crystal  symmetry  case  functional  result  measured
W2Mo9MnC6  Cm  -  r2SCAN  mass per unit volume 10.14 g/cm³; decomposition energy (negative if stable) 34 meV atom⁻¹; atomization energy per atom 6.51 eV/atom; total DOS at the Fermi energy 0.48 per eV per atom  -
YRhB2O6  P-3, no. 147  -  r2SCAN  mass per unit volume 4.39 g/cm³; decomposition energy (negative if stable) 162 meV atom⁻¹; atomization energy per atom 6.30 eV/atom  -
V2NiH6  Cm  -  r2SCAN  mass per unit volume 4.77 g/cm³; decomposition energy (negative if stable) 38 meV atom⁻¹; atomization energy per atom 3.27 eV/atom; total DOS at the Fermi energy 0.17 per eV per atom  -
W7Si3  P4/nmm, no. 129  -  r2SCAN  mass per unit volume 15.42 g/cm³; decomposition energy (negative if stable) 3 meV atom⁻¹; atomization energy per atom 7.12 eV/atom; total DOS at the Fermi energy 0.26 per eV per atom  -
BaRh2Ge2As4  P-3m1  -  r2SCAN  mass per unit volume 7.11 g/cm³; decomposition energy (negative if stable) 240 meV atom⁻¹; atomization energy per atom 3.99 eV/atom; total DOS at the Fermi energy 0.47 per eV per atom  -
FeZnSe2  P-1, no. 2  -  r²SCAN+rVV10  mass per unit volume 5.27 g/cm³; atomization energy per atom 3.52 eV/atom  -
Sn2Cr14Ni8Be7O40  Pm, no. 6  -  r2SCAN  mass per unit volume 5.14 g/cm³; atomization energy per atom 5.41 eV/atom  -
AlInNi2O5  P-1, no. 2  -  r²SCAN+U  mass per unit volume 5.90 g/cm³; decomposition energy (negative if stable) 42 meV atom⁻¹  -
WCu4O5  I-4, no. 82  -  r2SCAN  mass per unit volume 6.09 g/cm³; decomposition energy (negative if stable) 99 meV atom⁻¹; atomization energy per atom 4.91 eV/atom  -
AlFe4GeSi4  Pmma, no. 51  spin-unpolarized  r2SCAN  mass per unit volume 6.06 g/cm³; atomization energy per atom 4.66 eV/atom; total DOS at the Fermi energy 0.243 per eV per atom  -
ordered Sn0.25Si0.75  C2, no. 5  -  r2SCAN  mass per unit volume 3.40 g/cm³; decomposition energy (negative if stable) 62 meV atom⁻¹; atomization energy per atom 4.25 eV/atom  -
AlBO3  Pna21  -  r2SCAN  mass per unit volume 3.50 g/cm³; decomposition energy (negative if stable) 74 meV atom⁻¹; atomization energy per atom 6.55 eV/atom  -
MnNiS2  P6_3/mmc, no. 194  -  r²SCAN+rVV10  mass per unit volume 4.83 g/cm³; decomposition energy (negative if stable) 11 meV atom⁻¹; atomization energy per atom 4.42 eV/atom  -
Sr3NiZn2Sb4  P-1  -  r2SCAN  mass per unit volume 5.51 g/cm³; decomposition energy (negative if stable) 51 meV atom⁻¹; atomization energy per atom 3.09 eV/atom; total DOS at the Fermi energy 0.20 per eV per atom  -
Mo8Te3  C2/m  no spin  r²SCAN+rVV10  mass per unit volume 8.49 g/cm³; atomization energy per atom 4.99 eV/atom; total DOS at the Fermi energy 0.436 per eV per atom  -
Al2MgTeSe3  P2/m, no. 10  -  r²SCAN+rVV10  mass per unit volume 4.06 g/cm³; decomposition energy (negative if stable) 7 meV atom⁻¹; atomization energy per atom 3.87 eV/atom  -
beryllium bromide  Pca2_1, no. 29  -  rev-vdW-DF2  mass per unit volume 3.83 g/cm³; decomposition energy (negative if stable) 15 meV atom⁻¹  BeBr2 (orthorhombic, Ibam): density = 3.47 g/cm³
Al2CsI7  Pnma, no. 62  -  r2SCAN  mass per unit volume 3.87 g/cm³; decomposition energy (negative if stable) 28 meV atom⁻¹; atomization energy per atom 2.67 eV/atom  -
CuCa2Ge2As  P3m1, no. 156  -  r2SCAN  mass per unit volume 4.67 g/cm³; decomposition energy (negative if stable) 41 meV atom⁻¹; atomization energy per atom 3.83 eV/atom; total DOS at the Fermi energy 0.10 per eV per atom  -
HfGaAuO3  P2_1/c, no. 14  -  r2SCAN  mass per unit volume 10.78 g/cm³; decomposition energy (negative if stable) 80 meV atom⁻¹; atomization energy per atom 5.95 eV/atom; total DOS at the Fermi energy 0.04 per eV per atom  -
MoY2O5  Pnma, no. 62  -  r2SCAN  mass per unit volume 5.29 g/cm³; decomposition energy (negative if stable) 161 meV atom⁻¹; atomization energy per atom 6.62 eV/atom  -
BeMg2Si3N6  Cc, no. 9  -  r2SCAN  mass per unit volume 3.20 g/cm³; decomposition energy (negative if stable) 36 meV atom⁻¹; atomization energy per atom 5.51 eV/atom  -
YAl3S6  P4/ncc  -  r²SCAN+rVV10  mass per unit volume 2.69 g/cm³; decomposition energy (negative if stable) 64 meV atom⁻¹; atomization energy per atom 4.90 eV/atom  -
Cu4Ti3Ca3  Amm2, no. 38  -  r2SCAN  mass per unit volume 3.92 g/cm³; decomposition energy (negative if stable) 79 meV atom⁻¹; atomization energy per atom 3.62 eV/atom; total DOS at the Fermi energy 0.85 per eV per atom  -
AlMn3MoAs4  Cm, no. 8  -  r²SCAN+rVV10  mass per unit volume 6.17 g/cm³; decomposition energy (negative if stable) 141 meV atom⁻¹; atomization energy per atom 3.91 eV/atom; total DOS at the Fermi energy 0.35 per eV per atom  -
vanadium(II) fluoride  P4_2/mnm, no. 136  -  r²SCAN+U  mass per unit volume 3.94 g/cm³  density = 3.96 g/cm³ (293 K)
MnScCr2Te6  P-31m  -  r²SCANh  mass per unit volume 6.00 g/cm³; decomposition energy (negative if stable) 59 meV atom⁻¹  -
AlInAg2O4  R-3m, no. 166  -  r2SCAN  mass per unit volume 7.10 g/cm³; decomposition energy (negative if stable) 171 meV atom⁻¹; atomization energy per atom 4.43 eV/atom  -
ordered Ga1.5Al0.5O3  P-1, no. 2  -  r2SCAN  mass per unit volume 5.42 g/cm³; decomposition energy (negative if stable) 3 meV atom⁻¹; atomization energy per atom 5.30 eV/atom  -
YCa3Te4  C2/m, no. 12  -  r2SCAN  mass per unit volume 4.77 g/cm³; decomposition energy (negative if stable) 26 meV atom⁻¹; atomization energy per atom 4.24 eV/atom; total DOS at the Fermi energy 0.31 per eV per atom  -
MnCu3Al4  R-3m  -  r2SCAN  mass per unit volume 4.84 g/cm³; decomposition energy (negative if stable) 89 meV atom⁻¹; atomization energy per atom 3.83 eV/atom; total DOS at the Fermi energy 0.27 per eV per atom  -
Cr2Si  Immm, no. 71  -  r2SCAN  mass per unit volume 5.74 g/cm³; decomposition energy (negative if stable) 106 meV atom⁻¹; atomization energy per atom 3.97 eV/atom; total DOS at the Fermi energy 0.61 per eV per atom  -